DFT results

| Compound | Case | Theory | Remark | Result |
|---|---|---|---|---|
| Si0.5Ge0.5(100)-(2×1), with one Cl on each dimer atom | surface Si atom (bonded to 2 Si and Ge, and to F of the adsorbate; 3.5 Å below the adsorbate-free surface's top heavy atom) beside reacted F2 (split into 2 × F (on Si)), coverage 0.82 per nm² | HSE06 ΔSCF on r²SCAN+rVV10 geometries | one random arrangement of the alloy; other products may be lower | E_B(Si 2p3/2) (adsorbate-free surface E_vac = 0, calibrated to one experimental line) 106.45 eV; Si 2p3/2 binding energy shift relative to the substrate peak 1.02 eV |
| fully H-covered Si(111) (one terminal H per top Si) | surface Si atom (bonded to H and 2 Si, and to S of the adsorbate; 0.3 Å above the adsorbate-free surface's top heavy atom) beside adsorbed atomic S, θ = 0.87 nm⁻² | PBEsol ΔSCF on r²SCAN+rVV10 geometries | its lab check passed, but had no case like this; at best metastable, as a reacted form is lower; a bond of the surface opens | E_B(Si 2p3/2) (adsorbate-free surface E_vac = 0, calibrated to one experimental line) 104.51 eV; Si 2p3/2 binding energy shift relative to the substrate peak 0.38 eV |
| bare β-Si3N4(0001) | surface Si atom (bonded to 3 N, and to F of the adsorbate; 0.2 Å below the adsorbate-free surface's top heavy atom; one of 2 alike) beside reacted XeF2 (split into Xe (on Si) and 2 × F (on Si)), coverage 0.67 per nm² | r²SCAN ΔSCF on r²SCAN+rVV10 geometries | its lab check passed, but had no case like this; the surface is metastable, as it has a lower form; other products may be lower; functionals disagree widely | E_B(Si 2p3/2) (adsorbate-free surface E_vac = 0, calibrated to one experimental line) 107.07 eV; Si 2p3/2 binding energy shift relative to the substrate peak 0.27 eV; Si 2p3/2 core-level shift excluding final-state screening, relative to the same line of the substrate 0.39 eV; Si 2p3/2 core-level shift from the substrate line (final-state part only) -0.12 eV |